Calculated properties

Within r²SCAN, Ba2Pt2Ag (Immm) is found to have a nearest neighbours (Pt–Ag) of 2.82 Å and a nearest neighbours (Ba–Pt) of 3.24 Å. CuAgGa (P4/nmm) was studied in r²SCAN, where its mean Bader basin volume (Cu) equals 12.3 Å³, its mean Bader basin volume (Ag) equals 17.6 Å³ and its mean Bader basin volume (Ga) equals 14.2 Å³. Within r²SCAN, Sr2ZnO2BrCl (I4mm) is found to have a theoretical least direct gap of 3.96 eV. La12Si6Bi (Im-3) was studied in r²SCAN, where its net magnetic moment equals 0.1 μB/atom.